Calculated properties

free-standing (110) slab of zinc blende (F-43m) ZnO, 10 cation layers thick, indexed with a = 4.5 Å, b = 4.5 Å, c = 4.5 Å, (2×2) slab, each surface with 3 adsorbed H2O per 58 Å² by r2SCAN+rVV10 (remark: not checked against measurements; sensitive to the arrangement of H) → unsigned vacuum potential jump ΔV_vac between opposite faces 0.00 eV, ionization potential change ΔI compared with the bare slab (bulk valence band top to vacuum level, both faces averaged) -1.39 eV